First-principles data

HSE06 hybrid DFT predicts that an S atom at an interstitial site inside a suspended 2H-MoS₂ monolayer (remark: the same atoms are lower as another defect; such sites, shapes and spins missed their lab check) has a net spin magnetic moment (q = +2) of 0.0 μ_B, a net spin magnetic moment (q = +1) of 1 μ_B, a net spin magnetic moment (q = 0) of 0.0 μ_B and a net spin magnetic moment (q = -2) of 2 μ_B.
ωB97M-V//PBE0-D3(BJ) gives the gas-phase reaction [Sn(OEt)4]2 → 2 Sn(OEt)4 (remark: not checked against measurements) an enthalpy of dissociation at 298 K of 155.1 kJ/mol, a reaction Gibbs energy, ΔrG, at T = 298 K and p = 1 bar of 85 kJ/mol, a reaction Gibbs energy, ΔrG, at T = 500 K and p = 1 bar of 39 kJ/mol and a reaction Gibbs energy, ΔrG, at T = 700 K and p = 1 bar of -5 kJ/mol.
rev-vdW-DF2//r²SCAN+rVV10 predicts that the reaction C6H17N2Si* + H2O → SiMe2(NMe2)2 + OH* at a full inhibitor layer of bis(dimethylamino)dimethylsilane (bound by SiMe2(NMe2)2 → SiC6H17N2* + ½ H2; 2.0 per nm²) on bare (110) face of molybdenum (surface cell area 1.54 nm²) (remark: r2SCAN+rVV10 missed its lab check on layers' densities and losses; includes a rearrangement of the surface) has a ΔE‡ (from the adsorbed state) of 0.58 eV.
CCSD(T) with measured sublimation enthalpies predicts that the reaction Ru(cymene)(tmm)(g) + 4 H2(g) → Ru(s) + 7 C2H4(g) (cymene: p-cymene, tmm: trimethylenemethane) has a reaction enthalpy ΔH at T = 298 K of 2.12 eV.
DFT-LDA gives perovskite CaTiO3 with 1 Sc for Ti and 1 Ta for Ti in 8 formula units (lowest arrangement found, stress-free, space group P1, pseudocubic axes a ≤ b ≤ c) (remark: the same calculation in r2SCAN+rVV10 missed its lab check; the cell is polar, so this may be a frozen ferroelectric's response) a soft-mode wavenumber along a of 72 cm-1, a b-axis soft-mode frequency of 65 cm-1, a soft-mode frequency (E ∥ c) of 72 cm-1, a soft-mode share of the a-axis lattice permittivity of 0.15, a soft-mode fraction of the ionic dielectric constant along b of 0.29 and a soft-mode dielectric strength normalised to the sum over all polar phonons (E ∥ c) of 0.15.
r²SCAN with semicore states predicts that a Ga atom (bonded to 4 O at 1.85 to 1.91 Å) in underdense amorphous InGaZnO₄ of density 5.53 g/cm³ (defect-free, melt-quenched sample 1) (remark: such values missed their lab check; a learned potential made the glass) has a C_Q(⁷¹Ga) of 15.0 MHz.
ωB97M(2) with measured sublimation enthalpies and rev-vdW-DF2's formation energy of the solid gives the reaction 3 Rh(C2H4)2Cp(g) + 4 SiH3N(CH3)2(g) → Rh3Si4(s) + 3 CpH(g) + 4 CH3NCH2(g) + 6 C2H4(g) + 13/2 H2(g) (remark: the same calculation in ωB97M-V missed its lab check) a reaction enthalpy ΔH at T = 298 K of 1.43 eV.
rev-vdW-DF2 gives a stack of α-In2Se3-type Ga2Se3 (fourfold side down), α-In2Se3-type Ga2Se3 (fourfold side up) and α-In2Se3-type Ga2Se3 (fourfold side down) (bottom to top) in AbBcA BaCcB CaAbC stacking (registry given bottom first, anions in caps) (remark: not checked against measurements) a unit-cell parameter frozen at the single-layer value of 3.808 angstrom, a binding energy per interface between layers of 16.70 meV/Å^2, a potential step (top vacuum minus bottom vacuum) of -1074.0 mV and an out-of-plane polarization P_2D (positive upward) of -9.509 pC/m.
HISS + transition-state theory with r²SCAN prefactors predicts that hydrogen interstitial defect in amorphous In-Ga-Zn oxide of metal composition In:Ga:Zn = 2:1:1 (sample #5, 171 atoms) (remark: a learned potential made the glass; the activation energy is too high, to judge by measurements) has a base-10 logarithm of the defect diffusivity in cm²/s at 100 °C in the +1 charge state of -23.6, a base-10 logarithm of the defect diffusivity in cm²/s at 200 °C in the +1 charge state of -18.9, a base-10 logarithm of the defect diffusivity in cm²/s at 300 °C in the +1 charge state of -15.9 and a base-10 logarithm of the defect diffusivity in cm²/s at 400 °C in the +1 charge state of -13.7.
HISS predicts that an O vacancy close to the SiO₂/GaN interface for the two polar orientations of GaN (Ga-face (0001) GaN/a-SiO₂ interface 1, site 3.6 Å into the SiO₂, bonded to 2 Si) (remark: one site in one model; a metastable level in HSE06; a nearby site is lower; a lower state of another sort isn't counted; the same calculation in HSE06 missed its lab check) has an E(+1/0) − EV, with EV of GaN of 2.92 eV.
HSE06 hybrid DFT gives Hf-substitutional Mo in freestanding ML 1T-HfS₂ (remark: such sites, shapes and spins missed their lab check) a net spin magnetic moment (q = +2) of 0.0 μ_B, a nearest-neighbour Mo–S distance in charge state +2 of 2.25 angstrom, a Mo Bader charge, charge state +2 of 1.77 e, a net spin magnetic moment (q = +1) of 1 μ_B, a nearest-neighbour Mo–S distance in charge state +1 of 2.21 angstrom and a Mo Bader charge, charge state +1 of 1.70 e.
RPBE on r²SCAN+rVV10 geometries gives wurtzite AlN(0001) sandwiched between short-circuited Ru(0001) electrodes (12 cation planes thick, hcp Ru strained to fit the film, abrupt single-domain model) (remark: the same calculation in HSE06 missed its lab check; sensitive to the k-mesh) an electron SBH at the interface on the tail side of the polarization vector of 2.61 eV, a conduction-band offset from the electrode Fermi level (P toward the interface) of 2.80 eV, a p-type SBH (polarization away from the interface) of 1.74 eV and a hole injection barrier at the electrode to which the polarization points of 1.55 eV.
r²SCAN+rVV10 on rev-vdW-DF2 geometries gives an ordered monolayer of the thiol C12H26S (R-SH → RS* + H*, R = dodecyl, H* on a surface anion) on clean monoclinic HfO₂(1̄11) (remark: this kind of calculation missed its lab check; at one density or more, protons moved, so the layer isn't quite the equation's product) a grafting density that minimizes the energy per molecule (candidates 2.29 and 4.58) of 2.29 molecules/nm².
DD-PBE0 gives a substitutional chlorine impurity (Cl_O) in amorphous In-Ga-Zn-O of composition In:Ga:Zn = 2:2:1 (fourfold O site in the pristine host, with Ga at 1.93 Å, In at 2.09 and 2.15 Å, and Zn at 2.15 Å) (remark: a learned potential made the glass; not checked against measurements; one site in one model; includes a lasting rearrangement of the glass) a (+1/−1) CTL below the CBM of -0.01 eV.
RPBE//r²SCAN+rVV10 gives the reaction Cl(g) + H* → HCl(g) (abstraction by a radical) at a surface Si atom at a step's edge on H-covered 4H-SiC(000-1) with bilayer steps (2.62 nm² cell) (remark: not checked against measurements; a carrier lies partly on the slab's underside; the surface has already gained unpaired spins) an energy of adsorption before reaction, with negative values for bound states of -1.00 eV.
HSE06 hybrid DFT gives polar orthorhombic (Pca21) Hf0.5Zr0.5O2 with W on 12.5% of the cation sites and compensating vacancies on 6.25% of the cation sites (stress-free, one quasi-random Zr14Hf12W4O64 cell) (remark: not checked against measurements; the polar phase is strongly distorted; uncertain, as one strain is very soft) a Hill-averaged bulk modulus of 94 GPa and a shear modulus G (VRH) of 50 GPa.